TaPt in Cmcm, (111) surface; DFT (PBE); work function φ: 4.59 eV
rock-salt LaS in Fm-3m, (100) surface; DFT (PBE); work function φ: 2.21 eV [measured: LaS (phase not stated): work function = 4.15 eV (1700 K, thermionic emission)]
cubic Laves phase YPt2, (100) face; DFT (PBE); work function φ: 3.55 eV
Pd3Sb2Se2 in P-3m1, (0001) surface; r2SCAN meta-GGA; work function φ: 5.55 eV
cubic LuIrPo in F-43m, (110) face; r²SCAN+rVV10; work function φ: 3.70 eV
monoclinic Ca3La8N9H2 in C2/m, (100) face; r²SCAN+rVV10; work function φ: 1.74 eV
tetragonal LaIrZnSnSi in P4/nmm, (101) face; r2SCAN meta-GGA; work function φ: 3.10 eV
TbTc2Si2 in I4/mmm, (112) surface; r2SCAN meta-GGA; work function φ: 4.31 eV
orthorhombic ThPd in Pnma, (210) face; r²SCAN+rVV10; work function φ: 3.38 eV
ErPt2Si2 in I4/mmm, (100) surface; r2SCAN meta-GGA; work function φ: 4.42 eV
tetragonal VCr in P4/nmm, (001) face, non-spin-polarized; DFT (PBE); work function φ: 3.98 eV
AcRh2B2 in Fddd, (010) surface; r2SCAN meta-GGA; work function φ: 3.57 eV
CuZn3Po4 in P-43m, (100) surface; r²SCAN+rVV10; work function φ: 5.17 eV
half-Heusler CaAuBi, (110) face; DFT (PBE); work function φ: 3.53 eV
RaPtP in P-6m2, (11-20) surface; r2SCAN meta-GGA; work function φ: 2.73 eV
tetragonal BaY2In3 in P4/mmm, (110) face; DFT (PBE); work function φ: 3.20 eV
tetragonal BaPtCd in P4/nmm, (001) face; r2SCAN meta-GGA; work function φ: 1.83 eV
orthorhombic HfPt2 in Pnma, (100) face; r2SCAN meta-GGA; work function φ: 4.15 eV
rock-salt lanthanum bismuthide, (100) face; DFT (PBE); work function φ: 3.75 eV
monoclinic HfZr2 in C2/m, (10-2) face; r2SCAN meta-GGA; work function φ: 3.85 eV
hexagonal LaNi2 in P6/mmm, (10-11) face, non-spin-polarized; DFT (PBE); work function φ: 3.19 eV
shandite-type Rh3Pb2S2, (0001) face; DFT (PBE); work function φ: 4.37 eV
orthorhombic DyCoSi in Pnma, (101) face; r2SCAN meta-GGA; work function φ: 2.89 eV
tetragonal BaCa3Au4 in P4/mmm, (001) face; DFT (PBE); work function φ: 2.22 eV